formula  symmetry  system  method  remark  E_surf [J/m²]  observed
Al2Mg  Cmcm  (100) face, 4.2 Å film  DFT-LDA  doubtful: it includes the strain energy of another functional's geometry  1.05  -
GeIrPtSi  Pmc2_1  (010) face, 12.2 Å film  GGA-PBE  doubtful: it includes the strain energy of another functional's geometry  1.90  -
Ga2AsBi  R3m  (11-20) surface, 6.4 Å film  vdW-DF-cx  doubtful: it includes the strain energy of another functional's geometry  0.54  -
NW  P6_3mc  (10-10) face, 7.5 Å film  GGA-PBEsol  -  1.63  -
rutile TiO2  P42/mnm  (100) surface, 4.6 Å film  GGA-PBE  -  0.57  TiO2 (rutile, P42/mnm): mean surface energy = 2.2 J/m² (surface enthalpy)
Co3Mn  Pmmm  (110) face, 6.1 Å film  vdW-DF  doubtful: it includes the strain energy of another functional's geometry  1.97  -
Pd3Rb2Se4  Fddd  (010) face, 11.3 Å film  revPBE  doubtful: it includes the strain energy of another functional's geometry  0.65  -
Cu3Au-type TiZn3  -  (111) face, 6.7 Å film  LDA (VWN)  doubtful: it includes the strain energy of another functional's geometry  1.81  -
AlAsInSb  P3m1  (11-20) face, 6.5 Å film  DFT-LDA  doubtful: it includes the strain energy of another functional's geometry  0.64  -
Pb3S2Se  P-3m1  (10-10) surface, 3.7 Å film  RPBE  doubtful: it includes the strain energy of another functional's geometry  0.33  -
baddeleyite-type NOTa  -  (001) face, 10.3 Å film  GGA-PBEsol  doubtful: it includes the strain energy of another functional's geometry  1.93  -
β-N4Si3  P6_3/m  (0001) face, 7.3 Å film  GGA-PBE  -  2.68  N4Si3 (phase not stated): mean surface energy = 1.8 J/m² (powder, clean, not oxidised)
B2CoFe  P2_1/m  (010) face, 6.0 Å film  PET-OMat-S (machine-learned potential)  -  3.04  -
InN4ScY2  I4/mmm  (100) face, 11.9 Å film  GGA-PBE  -  0.86  -
IrRu  P-6m2  (11-20) face, 8.1 Å film  GGA-PBEsol  -  3.77  -
ordered Sn0.5Ge0.5O2  P2_12_12  (010) face, 7.7 Å film  GGA-PBE  -  1.10  -